Simulation summary

r2SCAN+rVV10 run on ErSbTe3 in R3m finished: calculated density = 6.77 g/cm³, energy above the convex hull of competing phases = 22 meV per atom
r2SCAN+rVV10 run on Cs3Mg2ZnBi3 in Cmme finished: calculated density = 5.76 g/cm³, energy of cohesion = 2.24 eV per atom
r2SCAN run on Y5P4 in R-3m, no spin finished: calculated density = 4.24 g/cm³, energy of cohesion = 5.44 eV per atom, total DOS at the Fermi energy = 0.366 per eV per atom
r2SCAN run on Na3CaCoFe3O8 in P-4 finished: calculated density = 3.59 g/cm³, energy above the convex hull of competing phases = 58 meV per atom, energy of cohesion = 4.77 eV per atom
r2SCAN run on Cu2ZnSnS4 in I-4 finished: calculated density = 4.60 g/cm³, energy above the convex hull of competing phases = 1 meV per atom, energy of cohesion = 3.62 eV per atom [experiment: density = 4.6 g/cm³ (kesterite, X-ray density from cell and atomic weights, approximate)]
r2SCAN run on LiLaMo2O8 in I-4 finished: calculated density = 4.81 g/cm³, energy above the convex hull of competing phases = 14 meV per atom, energy of cohesion = 5.89 eV per atom
r2SCAN run on OsInGa2 in Pc finished: calculated density = 9.54 g/cm³, energy of cohesion = 4.24 eV per atom
r2SCAN+rVV10 run on Cs2PuF6 in Fm-3m finished: calculated density = 5.34 g/cm³, energy of cohesion = 4.68 eV per atom